First-principles data

Crystal, Space group, Case, Theory, Remark, Result
tetragonal calcium wolframate, -, calcium-site gadolinium (Gd_Ca), r2SCAN with HSE06 band edges, further charges may be stable; 4f levels left out, trap level E_t − E_v (+1/0) 4.44 eV; trap depth E_c − E_t (+1/0) 1.24 eV
Na3NdSc2Te6, "C2/m, No. 12", sodium on the neodymium site (Na_Nd), r2SCAN+rVV10 with HSE06 band edges, further charges may be stable; 4f levels left out, trap level E_t − E_v (-1/-2) 0.15 eV; trap depth E_c − E_t (-1/-2) 1.37 eV
Sm2O2(CN2), "P-3m1, No. 164", vacant oxygen site (Vac_O), DD-RSH-CAM, further charges may be stable; 4f levels left out, trap level E_t − E_v (-1/-2) 5.39 eV; trap depth E_c − E_t (-1/-2) 0.71 eV
Ag2(NO3)Br, "Pnma, No. 62", "vacant silver site (Vac_Ag), direct coordinates 0.26 0.25 0.97, Wyckoff symbol 4c", r2SCAN with HSE06 band edges, "further charges may be stable; By its imaginary polar vibration the perfect crystal would distort at 0 K, and these numbers are for the undistorted form", trap level E_t − E_v (0/-1) 0.97 eV; trap depth E_c − E_t (0/-1) 2.15 eV